Computed values

Within r²SCAN+U, tetragonal copper aluminate in I4$_{1}$/amd (remark: without scattering by spins) is found to have a κ$_{ph}$,a (300 K, r2SCAN+U BTE) of 6.19 W/m·K, a b-axis κ$_{L}$ at 300 K from the phonon BTE with r2SCAN+U of 6.19 W/m·K, a phonon thermal conductivity in the c direction at 300 K from the BTE with r2SCAN+U force constants of 7.09 W/m·K, a lattice thermal conductivity along the most conductive direction at 300 K (BTE, r2SCAN+U) of 7.09 W/m·K and a r2SCAN+U BTE mean phonon thermal conductivity at 300 K neglecting phonon-isotope scattering of 6.51 W/m·K.